LC-ωPBE-D3(BJ)/SMD//B3LYP-D4 gives the aqueous cleavage of the Ga-N bond of Ga(OH)2(H2O)-NHGa(OH)2(H2O) (a cluster model of GaN) by oxalic acid (with 3 extra explicit water molecules and 1 M etchant, route where the new group first attaches to the metal) (remark: this method missed its lab check; in ωB97M-V/SMD it lies below a neighboring minimum, so is no barrier from that side; the vibrations don't confirm a saddle; includes the metal's uptake of water; the metal may hold too few waters; forms with a further bridge, which can be much lower, were left out) a Gibbs energy of the first transition state relative to the separated reactants (Ga-O forms, 25 °C) of -7.7 kJ/mol.
r²SCAN with a full core hole gives an O atom (neighbours Zn at 1.94 Å (which has 4 O), In at 2.03 Å (4 O), In at 2.03 Å (6 O)) in a-InGaZnO (In:Ga:Zn = 10:1:1) (defect-free cell from quench 4, reconstructed into a lower-energy geometry, 1 eV spectral smearing, energy scale anchored to the experimental peak of ZnO) (remark: not checked against measurements; a learned potential made the glass) a peak cross-section of the O K-edge absorption (1st of 2 peaks) of 0.79 Mb and a peak cross-section of the O K-edge absorption (2nd of 2 peaks) of 0.96 Mb.
r²SCAN+rVV10 gives polar orthorhombic (Pca21) HfO2 with Al on 3.12% of the cation sites and F on 1.56% of the anion sites (stress-free, one quasi-random Hf31AlO63F cell) an effective coordination number of F of 2.1 and a mean bond length of F of 2.115 Å.
RPBE//rev-vdW-DF2 predicts that the cyclopentadienyl detachment step on Al–Ni-terminated NiAl(110) (Al(CH3CH(CH2)CH3)2(Cp)* → Al(CH3CH(CH2)CH3)2* + (Cp)*) (remark: no saddle, as the path falls straight to the products; the top lies below the separated reactants or products) has an energy of the proposed path's top relative to the gas-phase reactant of 0.78 eV.